Simulation summary

formula	symmetry	case	functional	remark	result	experimental value
InScZnO4	#160	-3% uniaxial deformation along [1-100]	DFT-PBEsol	-	cell parameter a 3.339 Å; lattice parameter c 26.56 Å; density 5.486 g cm⁻³; mean nearest-neighbor separation 2.018 Å; min. Zn–1NN distance 1.970 Å; longest Zn–X distance (X = first-shell neighbor) 2.033 Å	-
CoNi4Si10	#166	(0001) in-plane biaxial strain of -2.4%	PET-OMat-S (machine-learned potential)	-	volume per atom 12.9 A^3/atom	-
HfAuGa	#187	(0001) in-plane biaxial strain of +3%	PET-OMat-S (machine-learned potential)	doubtful	strain energy per atom 12.42 meV atom⁻¹; ⟨σ∥⟩ (tension positive) 4.157 GPa	-
Bi3SbSe3Te3	#160	+1.5% shear deformation between [11-20] and [1-100]	PBE+D3(BJ)	-	strain energy per atom 0.649 meV atom⁻¹; σ_shear 0.456 GPa	-
Fe3Co4Ni5	P2/m	+3% shear strain between [001] and [010]	MACE-MPA-0 (machine-learned potential)	-	strain energy per atom 4.168 meV atom⁻¹; σ_shear 3.970 GPa	-
Mg2Si	Fm-3m	-	r2SCAN+D3(BJ)	-	calculated band-gap energy 0.45 eV	band gap 0.78 eV (antifluorite)
Fe5Co2Pt2Mn	P4/mmm	-	PET-OMat-S (machine-learned potential)	-	softest optical mode frequency at q = 0 (negative if unstable) 51.39 cm-1	-
CsPbI3	#127	in the unit cell of CsSnI3	DFT-PBEsol	-	calculated smallest direct gap 1.265 eV	-